Computed values

## K2BaMnV2O8 in P-3m1
r2SCAN+U shifted to the HSE06 gap results
index of refraction at 589 nm for light polarized perpendicular to the c-axis: 1.98
refractive index along the c axis at 589 nm: 2.01

## monoclinic SrFePuO5 in C2/c, No. 15
r2SCAN+U shifted to the HSE06 gap results
index of refraction along b at a wavelength of 589 nm: 2.12
refractive index at 589 nm in a direction 5° from the a axis: 2.14
n (λ = 589 nm, E nearly ⊥ ab): 2.22

## monoclinic Rb2LaNdS4 in P2/m, No. 10
r2SCAN+rVV10 shifted to the HSE06 gap results
refractive index n for 589 nm light polarised normal to (001): 2.16
refractive index for 589 nm light polarised parallel to the a-axis: 2.29
index of refraction along b at a wavelength of 589 nm: 2.29

## tetragonal Cs2EuCl4 in I4/mmm, No. 139
r2SCAN+rVV10 shifted to the HSE06 gap results
index of refraction at 589 nm for light polarized perpendicular to the c-axis: 1.65
refractive index along the c axis at 589 nm: 1.62

## orthorhombic C13H8Br2O in Ccc2, No. 37
r2SCAN+rVV10 shifted to the HSE06 gap results
refractive index for 589 nm light polarised parallel to the a-axis: 1.63
index of refraction along b at a wavelength of 589 nm: 2.20
refractive index along the c axis at 589 nm: 1.98

## orthorhombic sodium gallium hydride (NaGaH4) in Cmcm, No. 63
r2SCAN shifted to the HSE06 gap results
refractive index for 589 nm light polarised parallel to the a-axis: 1.70
index of refraction along b at a wavelength of 589 nm: 1.72
refractive index along the c axis at 589 nm: 1.68

## tetragonal PrNdZn2Sb2O2 in P4mm, No. 99
r2SCAN shifted to the HSE06 gap results
index of refraction at 589 nm for light polarized perpendicular to the c-axis: 3.84
refractive index along the c axis at 589 nm: 3.49

## triclinic Hg2CdO2(SO4) in P-1, No. 2
r2SCAN shifted to the HSE06 gap results
index of refraction at 589 nm for light polarized 27° from the c-axis: 1.82
n(589 nm, E nearly ⊥ ac): 1.92
refractive index for 589 nm light polarised parallel to the a-axis: 2.03